compound, symmetry, functional, result
C₁₆H₁₄BrNO₂S₂, "P-1, No. 2", r2SCAN+rVV10, quadrupole coupling size (Br) 558 MHz; highest NQR line (Br) 279 MHz
Mo2As3P, Cm, DFT-r2SCAN, permittivity at 633 nm (ε1) 17; permittivity at 633 nm (ε2) 16